{"formula": "OH-terminated amorphous InGaZnO₄ (restructured, HCl uptake of 6.9 molecules nm⁻²)", "case": "1.16 nm² cell", "xc": "r2SCAN+rVV10", "remark": "a rebuilt layer, which a real surface needn't reach; from a provisional projection; one patch of a glass that a learned potential made", "mean ICOHP in the starting surface of the zinc–oxygen back bonds that remain intact, surface Zn subsequently bonded to 1 added Cl [eV]": -1.66, "avg. ICOHP (Zn–O back bonds, intact), after modification, surface Zn bound to 1 added Cl [eV]": -1.62}